Simulation summary

reaction Ru(C2H5)Cp(CO)2* → Ru(C2H4)Cp(CO)2* + H* on Ru(0001) precovered with 10.1 O per nm², surface cell area 1.59 nm² by rev-vdW-DF2 (remark: this method missed its lab check on clean surfaces' barriers) => activation barrier from the adsorbed reactant 0.71 eV
reaction Mo(N(CH3)2)2* → Mo(CH3NCH2)(N(CH3)2)* + H* on Mo(111) by optB88-vdW//rev-vdW-DF2 (remark: the same calculation in rev-vdW-DF2 missed its lab check) => activation barrier from the adsorbed reactant 0.55 eV